Calculated properties

PBEsol on HSE06 geometries gives a complex of interstitial H and Cl on the O site (H$_\text{i}$–Cl$_\text{O}$) in monoclinic ZrO$_{2}$ (charge -1, spin 1/2, on the O site with 3 Zr at a mean 2.09 Å, about C1 symmetry, nucleus: Zr with 6 O at 2.04 to 2.38 Å, 1 H at 2.11 Å and 1 Cl at 2.73 Å, 3.56 Å from the atom with the most spin) (remark: not checked against measurements) a quadrupolar coupling constant of ⁹¹Zr of -38.4 MHz.
vdW-DF2 predicts that Hf(NEtMe)4 adsorbed on bare TiN(111), ending in Ti (not dissociated, surface concentration 0.68E14 cm-2) (remark: the same calculation in r2SCAN+rVV10 missed its lab check; at best metastable, as a reacted form is lower in r2SCAN+rVV10) has a ΔE$_{ads}$ (negative means binding) of -1.56 eV.
r²SCAN gives an O atom (bonded to 2 In and 2 Zn; 2.87 Å from the defect) at an O vacancy holding two H (charge 0; as two H on metals; the missing O was bonded to 3 In; nearest metals In at 1.9 Å, In at 2.3 Å, In at 2.4 Å, Zn at 3.2 Å and Zn at 3.3 Å) in indium zinc oxide (amorphous, 1 In per 1 Zn) (remark: such values missed their lab check; a learned potential made the glass; includes a lasting rearrangement of the glass) a ¹⁷O NMR quadrupolar coupling parameter C_Q of 1.97 MHz and an asymmetry parameter η of the electric field gradient tensor of 0.69.
r²SCAN gives InSb (F-43m) with Cd on 1.56% of the In sites (2.3×10²⁰ cm⁻³) (periodic array of neutral dopants, at the undoped r2SCAN+rVV10 lattice, no spin-orbit coupling) (remark: not checked against measurements) a rigid-band Fermi energy measured downward from the valence band edge of the dopant-free host at matched hole density of 0.128 eV and a Fermi-level DOS of the undoped crystal in the rigid-band approximation (RBA) at the same hole density p of 2.7e+21 per eV per cm³.
PBEsol on rescaled r2SCAN geometries predicts that N trapped at a vacancy of Si in NiSi2 (Fm-3m) (N next to 3 Si and 1 Ni) (remark: not checked against measurements) has a binding energy of interstitial nitrogen to the vacancy excluding ZPE (positive for attraction) of 0.25 eV and an E$_{b}$(N–vacancy) for interstitial N (positive = bound, incl. r²SCAN ZPE) of 0.25 eV.
LAK on r2SCAN geometries gives a Ga atom (neighbours O at 1.81, 1.84, 1.84 and 1.88 Å; nearest metal Ga at 3.10 Å; 4.6 Å from the defect) at an O vacancy holding one H (charge 0; as H on metal; the missing O was bonded to 3 Ga; nearest metals Ga at 1.7 Å, Ga at 2.5 Å, Ga at 2.7 Å, Ga at 3.2 Å and Ga at 3.7 Å) in amorphous Ga2O3 (remark: not checked against measurements; a learned potential made the glass; the isotropic part lacks core polarization; this form is never the stable one in HSE06) an isotropic component of the ⁶⁹Ga hyperfine coupling tensor of 57.4 MHz, a smallest-magnitude ⁶⁹Ga A-tensor principal value of 54.6 MHz, a gallium-69 principal hyperfine parameter A of intermediate magnitude of 55.1 MHz and a principal ⁶⁹Ga hyperfine coupling constant of largest magnitude of 62.6 MHz.
rev-vdW-DF2 gives the band of the N-H stretch of weakly hydrogen-bonded NH2 bonded to Hf and Si (mixed with the antisymmetric N-H stretch of hydrogen-bonded NH2 bonded to Hf and Si; the higher in wavenumber of 2 such; one mode per cell) at the reacting site after the step N-H* + HfI4 → N-HfI3* + HI on β-Si$_{3}$N$_{4}$(0001) functionalized with NH$_{2}$ at 6.0/nm² and NH at 6.0/nm² (1.5 nm² surface cell) (remark: such values missed their lab check in r2SCAN+rVV10; the product may have lower forms) a harmonic normal-mode frequency of 3384 cm^-1.
HSE06 on r2SCAN geometries gives a Ga atom (bonded to 4 O; 3.70 Å from the defect) at an O vacancy holding two H (charge +2; as one H on metal and a hydroxyl; the missing O was bonded to 2 In and 2 Ga; nearest metals Ga at 1.8 Å, In at 2.4 Å, Ga at 2.4 Å, In at 2.4 Å and Ga at 3.4 Å) in indium gallium oxide (amorphous, 3 In per 1 Ga) (remark: such values missed their lab check; a learned potential made the glass) a ⁷¹Ga quadrupole coupling constant (C_Q) of -12.9 MHz.
rev-vdW-DF2 predicts that H abstraction from NH$_{3}$* forming NH$_{2}$* and H* on Mo(110) functionalized with 1.7 acac per nm² (1.75 nm² cell, acac: acetylacetonate) (remark: this method missed its lab check on clean surfaces' barriers; the search may have missed a lower arrangement of the layer; the clean surface's cell may differ in width) has a change in transition-state energy from the clean surface, with both energies relative to the gas of 0.12 eV.
PBE0-D3(BJ)//ωB97X-D3(BJ) predicts that the gas-phase ligand exchange SnCl4 + BBr3 → SnBrCl3 + BBr2Cl (remark: not checked against measurements) has a Δ$_{r}$H(298 K) of -25.8 kJ mol⁻¹.
r2SCAN on HSE06 geometries predicts that Hf on In's site next to Zn on In's site in bixbyite In2O3 (Ia-3) (charge +1, spin 1/2, on the In site with 6 O at a mean 2.19 Å and the In site with 6 O at a mean 2.19 Å, about C1 symmetry, nucleus: In with 6 O at 2.12 to 2.34 Å, 4.77 Å from the atom with the most spin) (remark: a lower, rearranged state exists; the isotropic part lacks core polarization) has an indium-115 isotropic HFC constant of -127 MHz and an axial component of the ¹¹⁵In hyperfine tensor, (A∥ − a$_{iso}$)/2 of 2.16 MHz.
HSE06 predicts that a vacancy of O next to a vacancy of Si in ZrSiO4 (I41/amd) (charge -3, spin 1/2, about Cs symmetry, nucleus: O with 1 Si at 1.63 Å and 2 Zr at 2.16 to 2.23 Å, 2.23 Å from the atom with the most spin) has a ¹⁷O principal hyperfine coupling constant (smallest in magnitude) of -4.86 MHz, an intermediate-magnitude principal value of the ¹⁷O hyperfine tensor of -5.12 MHz, an oxygen-17 hyperfine interaction tensor eigenvalue farthest from zero of -6.02 MHz and an A$_{iso}$^core(¹⁷O) of -0.43 MHz.
r2SCAN on HSE06 geometries gives Tc on Hf's site in m-HfO2 (charge 0, spin 3/2, about C1 symmetry, nucleus: O with 3 Hf at 2.07 to 2.13 Å, 2.71 Å from the atom with the most spin) a ¹⁷O quadrupolar coupling constant C$_{Q}$ of 1.61 MHz and a spin-up minus spin-down electron count in the atom's Voronoi cell of 0.042 electrons.
CCSD(T)//ωB97X-D3(BJ) predicts that the gas-phase dissociative ionization e⁻ + MgCp2 → MgCp + Cp⁺ + 2 e⁻ (remark: not checked against measurements) has a thermodynamic energy threshold E$_{thr}$ at 0 K of 11.92 eV.
HSE06 gives Cd at a substitutional site (CdC) in diamond (C) (overall spin moment 2 μB when the defect charge is 0, 1 μB when it is -1) (remark: such energies were too low in their lab check) an E$_{em}$ for electron capture at q = 0 (vertical, if radiative) of 2.65 eV, a vertical optical transition energy for electron ionization at q = -1 of 2.89 eV, a vertical luminescence energy for valence-band hole capture, initial defect charge -1 of 2.41 eV and a vertical optical transition energy for hole ionization at q = 0 of 2.64 eV.
RPBE-D3//r2SCAN+rVV10 predicts that EtOH adsorbed on AlN(10-10), with one NH2 on each top Al and one H on each top N (not dissociated, surface concentration 1.08E14 cm-2) (remark: not checked against measurements) has a ΔE$_{ads}$ (negative means binding) of -0.59 eV.
r²SCAN predicts that a Si vacancy near the SiO$_{2}$/4H-SiC(1$\bar{1}$00) interface (in 4H-SiC, d = 5.6 Å from interface 2, site CN = 4 (C)) (remark: one site in one model; the defect moves or rebonds away from this site; the same calculation in HSE06 missed its lab check) has a defect level (+2/+1) above E$_{V}$ of 4H-SiC of 0.90 eV and a defect level (+1/-1) above E$_{V}$ of 4H-SiC of 1.43 eV.
r²SCAN gives a Zn atom (bonded to 3 O; to 4 O without the defect; 1.82 Å from the defect) at an O vacancy holding one H (charge -1; as H on metal; the missing O was bonded to 1 Ga and 3 Zn; nearest metals Zn at 1.6 Å, Zn at 1.8 Å, Ga at 1.9 Å, Zn at 2.0 Å and In at 3.4 Å) in amorphous form of InGaZnO$_{4}$ (remark: not checked against measurements; a learned potential made the glass; metals trap two of the electrons, and in HSE06 such forms are almost never as stable as charge +1; without the cell's charged background, about 0.2 eV higher per unit of positive charge; with the core hole its sign may differ) an initial-state zinc 1s core-electron binding energy minus its mean value in the film without defects of 0.84 eV and a Zn 1s binding energy shift without final-state effects, relative to the same atom in the absence of the defect of 0.65 eV.
LAK on r2SCAN geometries gives BP (F-43m) with S on 1.56% of the P sites (6.7×10²⁰ cm⁻³) (periodic array of neutral dopants, at the undoped r2SCAN lattice, no spin-orbit coupling) (remark: the same calculation in HSE06 missed its lab check) a Fermi level position above the VBM of 1.925 eV, an optical (conductivity) effective mass of electrons of 0.389 m_0 and a plasma energy E$_{p}$ without background dielectric screening of 1.54 eV.
PBEsol on r2SCAN geometries gives one impact of a neutral 25 eV Ar atom on bare α-Al2O3(0001) (incident along the normal, aimed at a point 0.1 Å from the highest Al atom, on a line that passes 0.10 Å from Al at the top and 1.61 Å from O 0.1 Å below the top, slab at 0 K, at the moment of the greatest force on the projectile) (remark: not checked against measurements; one trajectory, not a mean) a potential energy relative to the slab at rest and the projectile at infinity of 12.18 eV.
harmonic transition-state theory on RPBE//rev-vdW-DF2 predicts that Ir(acac)3(ads) → Ir(acac)2(ads) + acac(ads) on acac-precovered Ir(211) (1.1 acac/nm²) (1.82 nm² cell, acac: acetylacetonate) (remark: any barrier to entering the layer is left out; DFT didn't follow the whole path; may be too fast, as any rise to the separated fragments isn't counted) has a log10 of the unblocked reaction probability per gas-surface encounter at 300 °C (no blocking by the layer) of -28.8.
harmonic transition-state theory on r2SCAN+rVV10//rev-vdW-DF2 predicts that Si$_{2}$H$_{6}$* → 2 SiH$_{3}$* over Co–Si-terminated CoSi(100) bearing 3.4 CO per nm² (supercell area of 1.17 nm²) (remark: the same calculation in rev-vdW-DF2 missed its lab check on clean surfaces' barriers; the slab's lower magnetic state isn't used) has a log10 k$_{b}$ (s⁻¹ per site, unit coverages) at 300 °C of 2.9 and a log10 of the unblocked reaction probability per gas-surface encounter at 300 °C (no blocking by the layer) of 0.0.
r2SCAN molecular dynamics predicts that a recoiling C atom in SiC (F-43m) (bonded to 4 Si, 184-atom cell at 0 K, kicked along [-0.2 -1 -0.57], 29° from pointing at a bonded neighbour, on a line that passes 0.9 Å from the Si atom 1.6 Å ahead, one trajectory after a recoil of 35.7 eV) has a recoil atom kinetic energy after 270.68 fs of 0.11 eV.
r2SCAN+rVV10//rev-vdW-DF2 gives the reaction Al(CH3CH(CH2)CH3)3* → Al(CH3CH(CH2)CH3)2* + CH3CH(CH2)CH3* on Al/Sc-terminated Al3Sc(111) precovered with 2.0 (MeCp) per nm² (supercell area of 2.03 nm²) (remark: the same calculation in rev-vdW-DF2 missed its lab check on clean surfaces' barriers; the surface itself rearranges; it binds differently on the clean surface) a change in transition-state energy from the clean surface, with both energies relative to the gas of 0.32 eV.